Computed values

Formula; Case; Method; Remark; Result
hydroxylated m-ZrO2(-111) with 4.5 bridging OH/nm²; "reaction MoCl5 → MoCl4* + Cl* at a full inhibitor layer of butanethiol (bound by BuSH + OH* → C4H9S* + H2O; 3.0 per nm²), less one molecule per cell,, 1.33 nm² cell"; HSE06-D3(BJ)//r2SCAN+rVV10; not checked against measurements; reaction energy with the products still adsorbed, referenced to the separated reactants -2.55 eV
elementary step AlCl3* + * → AlCl2* + Cl* on Rh(211); -; optB88-vdW//rev-vdW-DF2; this method puts whole depositions too far uphill; surface reaction energy ΔE, each adsorbate in its own cell -0.38 eV
elementary step CH3C(CH3)NH* + * → CH3C(CH3)N* + H* on Mo(321); -; RPBE//rev-vdW-DF2; not checked against measurements; surface reaction energy ΔE, each adsorbate in its own cell -0.47 eV
elementary step CCO* + * → C2* + O* on Cu(111); -; optB88-vdW//rev-vdW-DF2; not checked against measurements; surface reaction energy ΔE, each adsorbate in its own cell 1.55 eV
reaction Ru(C2H5)Cp(CO)2* + H* → RuCp(CO)2* + C2H6* on Ru(0001); -; r2SCAN+rVV10//rev-vdW-DF2; this method puts whole depositions too far uphill; surface reaction energy ΔE, each adsorbate in its own cell -0.84 eV
reaction Ni(EtCp)2* → Ni(EtCp)* + (EtCp)* on Si-terminated NiSi2(111); -; r2SCAN+rVV10//rev-vdW-DF2; this method puts whole depositions too far uphill; surface reaction energy ΔE, each adsorbate in its own cell -1.85 eV
reaction Sc(N(CH3)2)3* → Sc(N(CH3)2)2* + N(CH3)2* on Al/Sc-terminated Al3Sc(111); -; r2SCAN+rVV10//rev-vdW-DF2; this method puts whole depositions too far uphill; surface reaction energy ΔE, each adsorbate in its own cell 0.12 eV
the reaction Ir(MeCp)(cod)* + O* → Ir(MeCp)* + cyclo[CH(O)CH2CH2CHCHCH2CH2CH]* on Ir(211); cod: 1,5-cyclooctadiene; optB88-vdW//rev-vdW-DF2; this method puts whole depositions too far uphill; surface reaction energy ΔE, each adsorbate in its own cell -0.55 eV
F-terminated Si(100)-(2×1), one F per dimer atom; "etch step F(g) → F (on the site's own Ge), with the surface's Si-Si and Ge-F parted (the first reaction of F• near the Ge-Si back bond of (*Si)GeF3; once the site has reacted with 2 F2; Ge in place of the reacting Si atom), 1.18 nm² cell"; HSE06-D3(BJ)//r2SCAN+rVV10; not checked against measurements; product energy with respect to the separated reactants -3.35 eV
the reaction Al(CH3)2F* → Al(CH3)2* + F* on Al/Co-terminated CoAl(110); -; optB88-vdW//rev-vdW-DF2; this method puts whole depositions too far uphill; surface reaction energy ΔE, each adsorbate in its own cell 0.49 eV
the reaction Ir(CH2CHCH2)* → Ir* + CH2CHCH2* on Si-terminated IrSi(011) (axes b < a < c); -; optB88-vdW//rev-vdW-DF2; this method puts whole depositions too far uphill; surface reaction energy ΔE, each adsorbate in its own cell 0.67 eV
SiF3CH3* → SiF2CH3* + F* on the Si-terminated tetragonal WSi2(112) surface; -; rev-vdW-DF2; not checked against measurements; surface reaction energy ΔE, each adsorbate in its own cell -0.83 eV
amorphous HfO2 surface with an OH density of 6.7 nm⁻²; reaction HfCp2Cl2 → HfC10H10Cl* + Cl* (HfCp2Cl2 = dichlorobis(cyclopentadienyl)hafnium), 1.19 nm² cell; HSE06-D3(BJ)//r2SCAN+rVV10; "not checked against measurements; one patch of a glass that a learned potential made"; reaction energy with the products still adsorbed, referenced to the separated reactants -1.51 eV
cyclo[CH(SiI)CHCHCHCH](ads) → C5H5(ads) + SiI(ads) over Co/Si-terminated CoSi (100); -; RPBE//rev-vdW-DF2; not checked against measurements; surface reaction energy ΔE, each adsorbate in its own cell -0.03 eV
scission of chemisorbed CH3C(O)CC(CH3)O into adsorbed CH3CCC(CH3)O and adsorbed O on CsCl-type RuSi(110) with Ru/Si termination; -; RPBE//rev-vdW-DF2; not checked against measurements; surface reaction energy ΔE, each adsorbate in its own cell 0.46 eV
decomposition CHOH* → COH* + H* over MnP-structured RhSi (011), Si termination, axes b < a < c; -; optB88-vdW//rev-vdW-DF2; not checked against measurements; surface reaction energy ΔE, each adsorbate in its own cell 0.73 eV
otherwise H-covered 4H-SiC(0001) with bilayer steps; "reaction SiCl2(g) → SiCl2* (addition to dangling bonds; the Si atom bridges the two sites) at two neighbouring atoms of a step's edge (bare C and bare C), 2.62 nm² cell"; rev-vdW-DF2//r2SCAN+rVV10; "not checked against measurements; other bonds change too"; E_rxn (product vs. separated reactants) -2.59 eV
amorphous Si3N4 with 4.3 NH2 and 4.3 NH per nm²; "reaction [C5H7O2]* + Ru(dmbd)(CO)3 → [C5H7O2]Ru(dmbd)(CO)2* + CO (Ru(dmbd)(CO)3 = tricarbonyl(2,3-dimethylbutadiene)ruthenium) at a full inhibitor layer of acetylacetone (enol) (bound by Hacac + NH2* → C5H7O2* + NH3; 3.4 per nm²), less one molecule per cell,, 1.16 nm² cell"; HSE06-D3(BJ)//r2SCAN+rVV10; "not checked against measurements; its edge-sharing tetrahedra may be unusually reactive; one patch of a glass that a learned potential made; the slab has a lower form"; "reaction energy with the products still adsorbed, referenced to the separated reactants 0.60 eV; reaction energy including product desorption, relative to the separated reactants 0.78 eV"
RuAl(110) bearing 4.0 F per nm² on the terrace; etch step *AlF + *F → AlF2(g) (the Al is an adatom, and takes F from the terrace), 1.00 nm² cell; rev-vdW-DF2//r2SCAN+rVV10; "not checked against measurements; its electronic state is in doubt; r2SCAN+rVV10's magnetism here may be an artefact; the open-shell product is less sure"; "energy change of reaction through to fully separated products 2.81 eV; product desorption energy 3.23 eV"
reaction Ti(CH3CH(CH3)O)(NH3)* → Ti(CH3CH(CH3)O)(NH2)* + H* on N/Ti-terminated TiN(100); -; r2SCAN+rVV10//rev-vdW-DF2; this method puts whole depositions too far uphill; surface reaction energy ΔE, each adsorbate in its own cell -1.14 eV
the reaction SiF3I* → SiF3* + I* on Si-terminated tetragonal MoSi2(112); -; r2SCAN+rVV10//rev-vdW-DF2; not checked against measurements; surface reaction energy ΔE, each adsorbate in its own cell -1.50 eV
elementary step C2H2* → CHC* + H* on NiSi(111) (Ni/Si termination, Si precoverage 13.0 nm⁻²); 1.16 nm² cell; optB88-vdW//rev-vdW-DF2; not checked against measurements; surface reaction energy ΔE, each adsorbate in its own cell 0.51 eV
Cl atom transfer from adsorbed AlCl2I to the Al-terminated Al3Ti(110) surface, leaving AlClI*; -; r2SCAN+rVV10//rev-vdW-DF2; this method puts whole depositions too far uphill; surface reaction energy ΔE, each adsorbate in its own cell 0.17 eV
WCl* + * → W* + Cl* on W(110), with * a surface site; -; r2SCAN+rVV10//rev-vdW-DF2; this method puts whole depositions too far uphill; surface reaction energy ΔE, each adsorbate in its own cell -0.03 eV
amorphous InGaZnO4 with 6.9 OH per nm²; reaction O-H* + TiCl4 → O-TiCl3* + HCl (first ligand exchange), 1.16 nm² cell; rev-vdW-DF2//r2SCAN+rVV10; "not checked against measurements; one patch of a glass that a learned potential made"; energy of reaction from isolated reactants to isolated products, at the best site identified -0.90 eV
Al(N(CH3)2)3* + TiBr4* → Al(N(CH3)2)3Br* + TiBr3* on the Al-terminated γ-TiAl(110) surface; -; optB88-vdW//rev-vdW-DF2; this method puts whole depositions too far uphill; surface reaction energy ΔE, each adsorbate in its own cell 0.20 eV
otherwise unpassivated Si(001)-(2×1) with Ge in the topmost layer; "reaction SiHCl2* → SiHCl* + Cl* (decomposition of an adsorbed fragment; the group's Cl moves to a surface Ge atom that is three or more bonds from its site, and its Si atom bonds to a surface Ge atom that is two bonds from its site) at the two atoms of one dimer (Ge-SiHCl2 and Ge-H), 2.36 nm² cell"; r2SCAN+rVV10; "not checked against measurements; a state with two lone dangling bonds may have a lower, spin-polarized form"; reaction energy, E(products) − E(reactants) 0.26 eV
CH3NH* dissociation into CH3* and NH* on the Co/Si-terminated CoSi2(110) surface; -; rev-vdW-DF2; not checked against measurements; surface reaction energy ΔE, each adsorbate in its own cell -0.23 eV
F atom transfer from adsorbed AlFI3 to the Al-terminated Al3Ta(110) surface, leaving AlI3*; -; rev-vdW-DF2; "this method puts whole depositions too far uphill; an adsorbate has partly split"; surface reaction energy ΔE, each adsorbate in its own cell -0.41 eV
reaction Ti(CH3NCH2)(N(CH3)2)Cl2* → Ti(N(CH3)2)Cl2* + CH3NCH2* on Si/Ti-terminated C54-TiSi2(131) (axes a < b < c); -; RPBE//rev-vdW-DF2; this method puts whole depositions too far uphill; surface reaction energy ΔE, each adsorbate in its own cell -1.05 eV
amorphous Al2O3 with 7.2 OH per nm²; "reaction O-[C4H12NSi]* + HfCl4 → O-HfCl3* + [C4H12NSi]Cl at a full inhibitor layer of bis(dimethylamino)dimethylsilane (bound by SiMe2(NMe2)2 + H* → SiC4H12N* + C2H7N; 1.8 per nm²), less one molecule per cell,, 1.11 nm² cell"; HSE06-D3(BJ)//r2SCAN+rVV10; "not checked against measurements; one patch of a glass that a learned potential made; the slab has a lower form"; "reaction energy with the products still adsorbed, referenced to the separated reactants -1.13 eV; reaction energy including product desorption, relative to the separated reactants 0.08 eV"
amorphous SiO2 surface with an OH density of 4.1 nm⁻²; "reaction [CH3O3S]* + Hf(NMe2)4 → NMe2* + [CH3O3S]Hf(NMe2)3 (Hf(NMe2)4 = tetrakis(dimethylamido)hafnium) at a full inhibitor layer of methanesulfonic acid (bound by MeSO3H + OH* → CH3SO3* + H2O; 3.4 per nm²), less one molecule per cell,, 1.45 nm² cell"; r2SCAN+rVV10; "not checked against measurements; one patch of a glass that a learned potential made; the separated products may be too high; the slab has a lower form"; reaction energy including product desorption, relative to the separated reactants -0.70 eV